First-principles data

ZrOTe in P4/nmm, substitutional Co on the Zr site, in the growth that favours it most
functional: r2SCAN+rVV10 with HSE06 band edges
formation energy with Fermi level at valence band top (charge 0): 3.07 eV
formation energy with Fermi level at valence band top (charge -1): 3.42 eV
formation energy with Fermi level at valence band top (charge -3): 4.96 eV

Li3Zn2SbO6 in C2/m, O monovacancy, site 4i at 0.26 0 0.73, in the growth that favours it most
functional: r2SCAN with HSE06 band edges
remark: further charges may be stable
formation energy with Fermi level at valence band top (charge +2): -3.34 eV
formation energy with Fermi level at valence band top (charge +1): -1.09 eV
formation energy with Fermi level at valence band top (charge 0): 1.23 eV